Simulation summary

We ran r2SCAN meta-GGA on an O atom (neighbours Zn at 2.04 Å (which has 4 O), In at 2.08 Å (5 O), In at 2.14 Å (5 O), In at 2.16 Å (6 O)) in InGaZnO4 in a low-density amorphous state at 5.24 g/cm³ (defect-free, quenched sample 4) (remark: not checked against measurements; a learned potential made the glass) and found that its initial-state O 1s binding-energy shift (relative to its element's mean in the defect-free film) is -0.18 eV.